| formula | symmetry | system | theory | remark | result | lab value |
|---|---|---|---|---|---|---|
| cubic TiAl3N4 | #221 | - | RPA@r2SCAN | - | alloy formation enthalpy from the Fm-3m parent compounds AlN and TiN 168.7 meV per atom | - |
| rhombohedral GaAlTe3 | #155 | - | r²SCAN | - | ρ 5.794 g/cc; mean NN distance 2.773 angstrom; length of lattice vector a 7.052 angstrom; cell parameter along the c axis 19.14 angstrom; average distance from the Te site to its 4 nearest neighbors 2.823 angstrom | - |
| Mo | - | +1% uniaxial strain along [110] | GGA-PBEsol | - | resistivity ρ at 300 K 5.3 μΩ·cm | unstrained Mo (bcc, Im-3m): resistivity = 5.4 μΩ cm (293 K) |
| Be4Br6ICl | P1 | - | LAK | doubtful | direction-averaged hole mass m_h (harmonic mean) 2.595 m_0 | - |